[transition-state theory on r2SCAN+rVV10] a-Si3N4 with 4.3 NH2/nm² and 4.3 NH/nm², reaction AcOH → OAc* + H* (by O-H scission, opening one of the surface's Si-N bonds; AcOH = acetic acid), 1.16 nm² periodic slab, gas held at 10 Pa (remark: this method missed its lab check on sticking probabilities; its edge-sharing tetrahedra may be unusually reactive; one patch of a glass that a learned potential made; the product can fall back, so it assumes a further step that takes 1 s; the slab has a lower form; with estimated vibrations): log10 of the net turnover frequency in s⁻¹ at 150 °C, neglecting competing reactions = 1.0, log10 of the net turnover frequency in s⁻¹ at 250 °C, neglecting competing reactions = -1.9, log10 of the net turnover frequency in s⁻¹ at 350 °C, neglecting competing reactions = -3.8, log10 of the net turnover frequency in s⁻¹ at 450 °C, neglecting competing reactions = -5.2
[transition-state theory on r2SCAN+rVV10] amorphous SiO2 film surface with an areal OH density of 4.1/nm², reaction O-H* + HBpin → O-B(pin)* + H2 (HBpin = pinacolborane), 1.45 nm² periodic slab, gas held at 10 Pa (remark: this method missed its lab check on sticking probabilities; one patch of a glass that a learned potential made; the slab has a lower form): log10 of the net turnover frequency in s⁻¹ at 150 °C, neglecting competing reactions = -3.9, log10 of the net turnover frequency in s⁻¹ at 250 °C, neglecting competing reactions = -3.5, log10 of the net turnover frequency in s⁻¹ at 350 °C, neglecting competing reactions = -3.3, log10 of the net turnover frequency in s⁻¹ at 450 °C, neglecting competing reactions = -3.1
[transition-state theory on optB88-vdW//r2SCAN+rVV10] W (110), bare, reaction Mo(PhEt)2 → C16H19Mo* + H* (by C-H scission; Mo(PhEt)2 = bis(ethylbenzene)molybdenum) at a full inhibitor layer of butanal (bound by butanal → C4H7O* + ½ H2; 4.0 per nm²), 1.48 nm² periodic slab, gas held at 10 Pa (remark: not checked against measurements; assumes that the H is carried off; with estimated vibrations): log10 of the net turnover frequency in s⁻¹ at 150 °C, neglecting competing reactions = -15.1, log10 of the net turnover frequency in s⁻¹ at 250 °C, neglecting competing reactions = -12.8, log10 of the net turnover frequency in s⁻¹ at 350 °C, neglecting competing reactions = -11.2
[transition-state theory on r2SCAN+rVV10] Ru (0001), bare, reaction RuCpEt(CO)2 → C9H9O2Ru* + H* (by C-H scission; RuCpEt(CO)2 = dicarbonyl(cyclopentadienyl)(ethyl)ruthenium) at a full inhibitor layer of acetylacetone (enol) (bound by Hacac → C5H7O2* + ½ H2; 2.5 per nm²), less one molecule per cell,, 1.57 nm² periodic slab, gas held at 10 Pa (remark: not checked against measurements; assumes that the H is carried off; with estimated vibrations): log10 of the net turnover frequency in s⁻¹ at 150 °C, neglecting competing reactions = 4.2, log10 of the net turnover frequency in s⁻¹ at 250 °C, neglecting competing reactions = 4.2, log10 of the net turnover frequency in s⁻¹ at 350 °C, neglecting competing reactions = 4.1
[transition-state theory on optB88-vdW//r2SCAN+rVV10] bare TiN(100) surface, reaction Ru(chd)(CO)3 → C9H7O3Ru* + H* (by C-H scission, on the surface's metal atoms; Ru(chd)(CO)3 = tricarbonyl(1,3-cyclohexadiene)ruthenium) at a full inhibitor layer of butylphosphonic acid (bound by BuPO3H2 → PC4H10O3* + ½ H2; 5.6 per nm²), less one molecule per cell,, 1.78 nm² periodic slab, gas held at 10 Pa (remark: not checked against measurements; from a constrained structure, not a true saddle; the final products' energy is unknown; with estimated vibrations): log10 of the net turnover frequency in s⁻¹ at 150 °C, neglecting competing reactions = -36.8, log10 of the net turnover frequency in s⁻¹ at 250 °C, neglecting competing reactions = -30.2, log10 of the net turnover frequency in s⁻¹ at 350 °C, neglecting competing reactions = -25.6
[transition-state theory on HSE06-D3(BJ)//r2SCAN+rVV10] amorphous HfO2 film surface with an areal OH density of 6.7/nm², reaction O-H* + Hf(NEtMe)4 → O-Hf(NEtMe)3* + HNEtMe (Hf(NEtMe)4 = tetrakis(ethylmethylamido)hafnium) at a full inhibitor layer of bis(dimethylamino)dimethylsilane (bound by SiMe2(NMe2)2 + H* → SiC4H12N* + C2H7N; 1.7 per nm²), 1.19 nm² periodic slab, gas held at 10 Pa (remark: not checked against measurements; a surface atom is drawn up, over an unknown barrier; an unconfirmed saddle; one patch of a glass that a learned potential made; with estimated vibrations): log10 of the net turnover frequency in s⁻¹ at 150 °C, neglecting competing reactions = -14.2, log10 of the net turnover frequency in s⁻¹ at 250 °C, neglecting competing reactions = -12.6, log10 of the net turnover frequency in s⁻¹ at 350 °C, neglecting competing reactions = -11.4